We ran r2SCAN+rVV10 on a (021) slab of thorium monosilicide (Cmcm) and found that its vacuum work function is 3.60 eV.
We ran DFT-r2SCAN on Sr5Ce2O8 (Cmcm) (remark: the magnetic order is undecided) and found that its maximum local moment m_max is 0.91 Bohr magnetons, its J_s is 0.09 T and its FM stabilisation energy against the most favourable competing order is 0.0 meV per magnetic atom.